First-principles data

crystal, case, functional, remark, result
isolated slab with 6 metal-atom layers built from bulk ferroelectric Pca21 ZrO₂ in the (010) orientation, "polar axis c, with 1 × (O replaced by 2 Cl) on each face per 27 Å² cell", r2SCAN+rVV10, not checked against measurements; the k-mesh can miss a band edge, bulk-referenced electron affinity (average of the two surfaces) 4.53 eV
Zn at the coincidence interface of Cu(111) with O-terminated α-quartz SiO2(0001), "substituting on the most compressed Cu site, one solute atom per 0.66 nm², matched at 4:1 surface cells, rotated by 0°, SiO2 strained by 2.8% and 2.8%", r²SCAN, "not checked against measurements; an idealized interface, with no sites tried inside the SiO2", E_seg vs. substitutional solute in bulk Cu (E_seg < 0: segregation favored) 0.03 eV
sinoite (Si₂N₂O), "tin replacing silicon (Sn_Si), net spin 1 μB at charge -1 and 0 μB at charge -2", r²SCAN, "one charge is never the lowest (negative U); one vibration describes it poorly; such barriers missed their lab check, and real ones can be far lower", "ΔEb for electron capture, q = -1 (classical, from potential energy curves along the configuration coordinate) 0.00 eV; Marcus electron-capture barrier, q = -1 0.00 eV; classical barrier for hole capture at charge state -2 (configuration-coordinate diagram) 1.95 eV; Eb (Marcus), hole capture, q = -2 0.50 eV"
clean (100)-oriented TiN surface, "C atom (bonded to 2 H and 2 C; 2.9 Å above the adsorbate-free surface's top heavy atom) of intact adsorbed butanal, coverage 0.86 per nm²", r2SCAN ΔSCF on r2SCAN+rVV10 geometries, "its lab check passed, but had no case like this; the hole is probably overscreened in this small cell", C 1s core-electron binding energy (CEBE) from EF on a scale anchored to one measured line 285.58 eV